We ran r2SCAN meta-GGA on a Ga atom (bonded to 4 O; 3.95 Å from the defect) at interstitial H (charge -1; as H on metal; nearest metals Ga at 1.6 Å, Zn at 1.8 Å, Ga at 3.0 Å, Ga at 3.3 Å and Zn at 3.4 Å) in amorphous In-Ga-Zn oxide (In:Ga:Zn = 1:3:2) (remark: not checked against measurements; a learned potential made the glass; usually not the lowest form at this charge; without the cell's charged background, about 0.2 eV higher per unit of positive charge; with the core hole its sign may differ) and found that its initial-state ΔBE(Ga 1s) vs. the Ga mean in the defect-free film is -0.14 eV and its initial-state contribution to the Ga 1s binding energy shift, referenced to the same atom with no defect present is -0.27 eV. We ran ωB97M-V//ωB97X-D3(BJ) on the gas-phase dissociative ionization e⁻ + CuCp(py) → CuCp + pyridine⁺ + 2 e⁻ (py: pyridine) (remark: not checked against measurements) and found that its thermochemical threshold E$_{th}$(0 K) is 10.65 eV.